Calculated properties

| compound | system | method | remark | ⁶⁷Zn NQCC (C_Q) [MHz] | asymmetry parameter of the nuclear quadrupole interaction |
|---|---|---|---|---|---|
| InGaZnO4 (amorphous, low density, 5.24 g/cm³) | Zn atom (bonded to 4 O; to 3 O without the defect; 3.43 Å from the defect) at interstitial H (charge +1; as a hydroxyl; nearest metals Ga at 2.3 Å, Zn at 2.5 Å, In at 2.6 Å, Ga at 2.8 Å and Zn at 3.4 Å) | r2SCAN | such values missed their lab check; a learned potential made the glass; includes a lasting rearrangement of the glass; the sign means little, as η is near 1 | -26.4 | 0.91 |